compound & symmetry & system & method & remark & result \\
\hline
HgCd3SeTe3 & P3m1 & - & DFT-LDA & - & elastic constant C44 12.23 GPa; Poisson's ratio (Hill average) 0.362; longitudinal speed of sound in a polycrystal 3.202 km/s; transverse speed of sound in a polycrystal 1.490 km/s; elastic Debye temperature 157.2 K \\
MgHg2S3 & Cc & - & GGA-PBEsol & - & calculated band gap 0.61 eV \\
ordered In$_{0.5}$Al$_{0.5}$P & P3m1, no. 156 & -1.5% uniaxial strain along [0001] & DFT-LDA & - & energy relative to the unstrained cell 2.266 meV/atom; uniaxial stress, positive in tension -2.137 GPa \\
MoZrCrRu & P4mm & - & HSE & - & density of states within about 0.2 eV of the Fermi level 0.336 states/eV per atom; mean Fermi velocity 4.359 10⁵ m/s \\
intermetallic Zn$_3$RhGa$_2$ & Immm, no. 71 & - & HSE & without LO-TO splitting & highest zone-center phonon frequency 279 cm-1 \\
silver gold selenide (Ag$_3$AuSe$_2$) & R$\bar{3}$m, no. 166 & - & GGA-PBEsol & - & mean electron effective mass 0.45 m_e \\
intermetallic RhPd$_5$ & P4/mmm, no. 123 & - & r²SCAN & - & density of states within about 0.2 eV of the Fermi level 1.934 states/eV per atom \\
intermetallic MgZrRu$_4$ & F$\bar{4}$3m, no. 216 & - & r²SCAN & without LO-TO splitting & highest zone-center phonon frequency 311 cm-1 \\
TiPtCu4 & F-43m & +1.5% shear strain between [110] and [001] & r²SCAN & without LO-TO splitting & highest zone-center phonon frequency 386 cm-1 \\
AlBN$_2$ & R3m, no. 160 & +0.8% uniaxial strain along [0001] & GGA-PBEsol & - & calculated band gap 2.97 eV \\
intermetallic Hg$_4$LaCd & P4/mmm, no. 123 & - & PET-OMAD-S (machine-learned potential) & - & elastic constant C44 9.10 GPa; Poisson's ratio (Hill average) 0.442 \\
MgCuAgSiSe$_4$ & I$\bar{4}$, no. 82 & - & r²SCAN & - & formation energy -0.62 eV/atom \\
intermetallic MgZrIrCo & F$\bar{4}$3m, no. 216 & -1.5% biaxial strain in the (110) plane & HSE12 & - & calculated band gap 0.00 eV \\
RbNaTeCl$_6$ & P312, no. 149 & - & GGA-PBEsol & - & lowest optical phonon at the zone centre (negative if imaginary) 17.79 cm⁻¹; mean electronic relative permittivity 2.889; long-wavelength refractive index (mean over directions) 1.700; birefringence (extraordinary less ordinary index) -0.067 \\
lead cadmium tin telluride (PbCdSn$_2$Te$_4$) & P2/m, no. 10 & - & DFT-LDA & - & formation energy -0.29 eV/atom \\
LuNbO4 & P4/nbm & - & r²SCAN & - & volume 11.7 Å³/atom \\